DFT results

Q: What does transition-state theory on optB88-vdW//r2SCAN+rVV10 give for H2 adsorbed on amorphous MoO3 with 4.1 OH per nm² (a model of molybdenum's native oxide), carrying the product of O-H* + Ru(dmpd)2 → O-Ru(dmpd)* + Hdmpd (1.46 nm² cell, gas at 10 Pa) (remark: not checked against measurements; one patch of a glass that a learned potential made; the precursor's own reaction is doubtful)?
A: The base-10 logarithm of the equilibrium fractional coverage of the intact adsorbate at 250 °C, without reactions is -7.7.

Q: What does transition-state theory on r2SCAN+rVV10 give for the reaction [C8H17S]* + Hf(NMe2)4 → NMe2* + [C8H17S]Hf(NMe2)3 (Hf(NMe2)4 = tetrakis(dimethylamido)hafnium) at a full inhibitor layer of 1-octanethiol (bound by OctSH → C8H17S* + ½ H2; 6.1 per nm²) on clean W(110) (1.48 nm² cell, gas at 10 Pa) (remark: not checked against measurements; an inhibitor lifts off the surface, over an unknown barrier; from a constrained structure, not a true saddle; with estimated vibrations)?
A: The kB T² d ln k/dT for the reaction from the adsorbed state at 250 °C is 10.27 eV, the log10 of the forward prefactor in s⁻¹ at 250 °C, with the adsorbed state as the initial state is 8.5, the log10(k/s⁻¹) from the adsorbed state at 250 °C is -90.4 and the log10 of the reaction probability at 250 °C is -105.8.

Q: What does transition-state theory on r2SCAN+rVV10 give for tricarbonyl(trimethylenemethane)ruthenium adsorbed on a full inhibitor layer of phenol (bound by phenol → C6H5O* + H*; 1.7 per nm²) on amorphous Si3N4 with 4.3 NH2 and 4.3 NH per nm² (1.16 nm² cell, gas at 10 Pa) (remark: not checked against measurements; one patch of a glass that a learned potential made; the slab has a lower form; with estimated vibrations)?
A: The base-10 logarithm of the equilibrium fractional coverage of the intact adsorbate at 250 °C, without reactions is -7.1.

Task: estimate the transition-state theory on r2SCAN+rVV10 result for the reaction Ru(tmm)(CO)3 → Ru(tmm)(CO)2* + CO* (Ru(tmm)(CO)3 = tricarbonyl(trimethylenemethane)ruthenium) on clean Cu(111) (0.88 nm² cell, gas at 10 Pa) (remark: this method missed its lab check on sticking probabilities; a lower, reacted state exists; an approximate top, which may be no true saddle).
Answer: kB T² d ln k/dT for the reaction from the adsorbed state at 250 °C 0.09 eV, log10 of the forward prefactor in s⁻¹ at 250 °C, with the adsorbed state as the initial state 13.4, log10(k/s⁻¹) from the adsorbed state at 250 °C 12.5, log10 of the backward rate constant (s⁻¹) at 250 °C 2.1 and log10 of the one-way (forward) rate per site in s⁻¹ at 250 °C, with no reverse reaction 4.1

Task: estimate the r2SCAN+rVV10 result for bis(ethylcyclopentadienyl)ruthenium adsorbed on amorphous Al₂O₃ bearing 7.2 fluorine atoms per square nanometer (1.11 nm² cell) (remark: one patch of a glass that a learned potential made; the slab has a lower form).
Answer: nearest-neighbour distance from the molecule's C to surface Al 2.38 angstrom and Bader net charge of the adsorbate 0.06 e

Task: estimate the transition-state theory on optB88-vdW//r2SCAN+rVV10 result for tricarbonyl(trimethylenemethane)ruthenium adsorbed on a full inhibitor layer of butyltrihydroxysilane (bound by Si(nBu)(OH)3 → SiC4H11O3* + ½ H2; 5.1 per nm²) on clean Ru(0001) (1.57 nm² cell, gas at 10 Pa) (remark: not checked against measurements; with estimated vibrations).
Answer: base-10 logarithm of the equilibrium fractional coverage of the intact adsorbate at 250 °C, without reactions -9.3

Task: estimate the ωB97M-V//r2SCAN+rVV10 result for the reaction O-H* + Co(iPr-amd)2 → O-Co(iPr-amd)* + HiPr-amd (Co(iPr-amd)2 = bis(N,N'-diisopropylacetamidinato)cobalt) on SiOCH model surface of methylated a-SiO₂ (2.8 Si-CH₃/nm², 1.4 OH/nm²) (1.45 nm² cell) (remark: r2SCAN+rVV10 missed its lab check on barriers; one patch of a glass that a learned potential made; the slab may have a lower form).
Answer: energy barrier with respect to the adsorbed state 0.17 eV and transition-state energy referenced to the reactants at infinite separation -1.01 eV

Task: estimate the optB88-vdW//r2SCAN+rVV10 result for the reaction CoCp2 → Co(C5H5)* + C5H5* (CoCp2 = bis(cyclopentadienyl)cobalt) at a full inhibitor layer of butanethiol (bound by BuSH → C4H9S* + ½ H2; 6.1 per nm²) on clean Co(0001) (1.47 nm² cell) (remark: not checked against measurements; a surface atom is drawn up, over an unknown barrier; from a constrained structure, not a true saddle; its electronic state is in doubt).
Answer: energy barrier with respect to the adsorbed state 4.60 eV

Task: estimate the transition-state theory on r2SCAN+rVV10 result for H2 adsorbed on amorphous Ta₂O₅ at an OH density of 4.7 per nm² on which Ru(cymene)(chd) has bound as O-Ru(cymene)(chd·H)* by taking H from a surface O-H* (1.27 nm² cell) (remark: not checked against measurements; one patch of a glass that a learned potential made; the slab has a lower form).
Answer: Arrhenius activation energy of molecular desorption at 250 °C 0.04 eV, log10(ν_des / s⁻¹) for desorption of the intact molecule at 250 °C 13.4, log10(k_des/s⁻¹) for molecular desorption at 150 °C 12.9, log10(k_des/s⁻¹) for molecular desorption at 250 °C 13.0, log10(k_des/s⁻¹) for molecular desorption at 350 °C 13.1 and log10(k_des/s⁻¹) for molecular desorption at 450 °C 13.1

Task: estimate the r2SCAN+rVV10 result for the reaction SiCl4 → SiCl3* + Cl* on a-HfO₂ slab with 6.7 surface OH per nm² (1.19 nm² cell) (remark: one patch of a glass that a learned potential made).
Answer: Si–O separation at the saddle point for the bond that forms 1.74 angstrom, Cl–Hf separation at the saddle point for the bond that forms 2.64 angstrom, dTS(Si–Cl) of the bond cleaved in the reaction 3.18 angstrom and TS imaginary frequency (lower bound) 56 cm-1

Q: What does HSE06-D3(BJ)//r2SCAN+rVV10 give for the reaction Ru(dmbd)(CO)3 → Ru(dmbd)(CO)2* + CO (Ru(dmbd)(CO)3 = tricarbonyl(2,3-dimethylbutadiene)ruthenium) on a-InGaZnO₄ slab with 6.9 surface OH per nm² (1.16 nm² cell) (remark: not checked against measurements; one patch of a glass that a learned potential made; the slab has a lower form)?
A: The adsorbed-product state energy with respect to the isolated reactants is 0.05 eV, the reaction energy to the fully separated products, referenced to the separated reactants is 0.35 eV and the product desorption energy is 0.31 eV.

Q: What does transition-state theory on HSE06-D3(BJ)//r2SCAN+rVV10 give for the reaction Mo(PhEt)2 → Mo(PhEt)* + PhEt (Mo(PhEt)2 = bis(ethylbenzene)molybdenum) on AlN(0001) with a mixed 3:1 NH₂:NH₃ termination, one group on every top Al atom (1.00 nm² cell, gas at 10 Pa) (remark: r2SCAN+rVV10 missed its lab check on sticking probabilities; a higher saddle may lie on the way; a lower path may exist; a structure isn't fully relaxed; an unconfirmed saddle; from a constrained structure, not a true saddle; its electronic state is in doubt; the polar slab has an unscreened field)?
A: The log10(r_net / s⁻¹) per site at 150 °C, competing reactions neglected is -14.5, the log10(r_net / s⁻¹) per site at 250 °C, competing reactions neglected is -11.7, the log10(r_net / s⁻¹) per site at 350 °C, competing reactions neglected is -9.7 and the log10(r_net / s⁻¹) per site at 450 °C, competing reactions neglected is -8.3.

Q: What does transition-state theory on rev-vdW-DF2//r2SCAN+rVV10 give for MoCl5 adsorbed on a full inhibitor layer of benzoic acid (bound by PhCOOH → C7H5O2* + ½ H2; 2.0 per nm²) on clean Mo(110) (1.54 nm² cell) (remark: not checked against measurements; with estimated vibrations)?
A: The Arrhenius activation energy of molecular desorption at 400 °C is 1.81 eV, the log10(k_des/s⁻¹) for molecular desorption at 250 °C is 0.5, the log10(k_des/s⁻¹) for molecular desorption at 400 °C is 4.5 and the log10(k_des/s⁻¹) for molecular desorption at 550 °C is 6.9.

Q: What does r2SCAN+rVV10 give for the reaction MoOCl3* + H2 → MoHCl3(OH)* on a-WO₃ (4.1 OH nm⁻²), modelling the native oxide of tungsten, bearing the surface product of O-H* + MoOCl₄ → O-MoOCl₃* + HCl (1.46 nm² cell) (remark: one patch of a glass that a learned potential made; the precursor's own reaction is doubtful)?
A: The Bader net atomic charge of the reacting Mo at the saddle point is 2.47 e and the Bader net atomic charge of the reacting O at the saddle point is -0.75 e.

Task: estimate the r2SCAN+rVV10 result for the reaction Ru(dmbd)(CO)3 → Ru(dmbd)(CO)2* + CO (Ru(dmbd)(CO)3 = tricarbonyl(2,3-dimethylbutadiene)ruthenium) on NH-functionalized TiN(111) with all sites of the next N plane taken by NH (0.93 nm² cell) (remark: the saddle may be that of another motion).
Answer: dTS(Ru–C) of the bond cleaved in the reaction 3.42 angstrom, TS imaginary frequency (lower bound) 36 cm-1 and ΔE_ZPE of the transition state with respect to the isolated reactants -0.07 eV

Q: What does transition-state theory on optB88-vdW//r2SCAN+rVV10 give for the reaction Ru(acac)3 → C15H20O6Ru* + H* (by C-H scission; Ru(acac)3 = tris(acetylacetonato)ruthenium) on amorphous RuO₂ film on Ru(0001) bearing 3.8 OH/nm² (model of the native oxide on Ru) (1.57 nm² cell, gas at 10 Pa) (remark: r2SCAN+rVV10 missed its lab check on sticking probabilities; a by-product's leaving isn't counted; a product has no bond to the surface, and might desorb; its electronic state is in doubt; one patch of a glass that a learned potential made; the product can fall back, so it assumes a further step that takes 1 s; with estimated vibrations)?
A: The log10(r_net / s⁻¹) per site at 150 °C, competing reactions neglected is -7.0, the log10(r_net / s⁻¹) per site at 250 °C, competing reactions neglected is -6.7, the log10(r_net / s⁻¹) per site at 350 °C, competing reactions neglected is -8.4 and the log10(r_net / s⁻¹) per site at 450 °C, competing reactions neglected is -9.7.

Q: What does optB88-vdW//r2SCAN+rVV10 give for the reaction HfCl4 → HfCl3* + Cl* on H-terminated Ge(100)-(2×1), one H per surface dimer atom (1.28 nm² cell) (remark: not checked against measurements)?
A: The adsorbed-product state energy with respect to the isolated reactants is 0.48 eV.

Q: What does transition-state theory on rev-vdW-DF2//r2SCAN+rVV10 give for the reaction O-H* + MoCl5 → O-MoCl4* + HCl at a full inhibitor layer of ethanol (bound by EtOH + OH* → C2H5O* + H2O; 4.5 per nm²), less one molecule per cell, on hydroxylated monoclinic ZrO2(-111), with 4.5 bridging OH per nm² (1.33 nm² cell, gas at 10 Pa) (remark: not checked against measurements; with estimated vibrations)?
A: The kB T² d ln k/dT for the reaction from the adsorbed state at 400 °C is 0.20 eV, the log10(k/s⁻¹) from the adsorbed state at 400 °C is 12.1, the log10 of the backward rate constant (s⁻¹) at 400 °C is 8.3 and the log10 of the reaction probability at 400 °C is 0.0.